## HfTi2Ni2Si3 (Pm), neutral Ni vacancy (3-fold site), 32-atom cell, from the pure elements
PBEsol results
E<sub>form</sub>: 1.23 eV

## HgIn4P4S (R3m), Cd substituting for In (site 2 of 4), 1 in 16
PET-OMAD-S (machine-learned potential) results
energy of substitution: 0.81 eV

## Al<sub>5</sub>B<sub>20</sub>C<sub>2</sub>N<sub>23</sub> (P1), closely spaced impurity pair
B3PW91 results
calculated widest gap in the density of states around E<sub>F</sub>: 4.675 eV
calculated occupied-unoccupied gap: 4.675 eV

## In<sub>6</sub>AlP<sub>7</sub> (R3m)
r2SCAN+D4 results
heat of formation: -0.41 eV atom⁻¹

## Hf4NbC2N3 (C2/m), neutral N vacancy (next to 4 Hf and 2 Nb), 30-atom cell, from the pure elements
PET-MAD-S 1.6 (machine-learned potential) results
E<sub>form</sub>: 3.01 eV

## HfTi<sub>2</sub>Ge<sub>2</sub>(100) surface (P4/mbm), 10.4 Å thin film
PBEsol results
surface formation energy: 2.36 J/m^2

## ZrPtSe<sub>2</sub>Te<sub>2</sub> (P3m1)
LDA results
density of electronic states g(E) within roughly 0.4 eV on either side of the Fermi level: 0.261 states/eV per atom

## Ni<sub>5</sub>Cu(110) surface (P4/mmm), 3.5 Å thin film
r2SCAN results
workfunction: 4.93 eV

## Pt<sub>2</sub>S<sub>3</sub> (C2/m), B substituting for S (site 3 of 3), substituted fraction x = 1/18
HSE06+D3(BJ) results
density of electronic states g(E) within roughly 0.4 eV on either side of the Fermi level: 0.155 states/eV per atom

## ScTaO<sub>4</sub> (Pnc2)
BEEF-vdW results
median photon energy of the optical transitions: 7.176 eV

## C15 TiCr<sub>2</sub>, vanadium substituting for Cr, substituted fraction x = 1/16
PET-OMat-S (machine-learned potential) results
energy of substitution: 0.14 eV

## Mg<sub>3</sub>La<sub>3</sub>AuIn<sub>2</sub>(10-10) surface (P-62m), 19.9 Å thin film
r2SCAN results
density of electronic states g(E) within roughly 0.2 eV on either side of the Fermi level: 0.954 states/eV per atom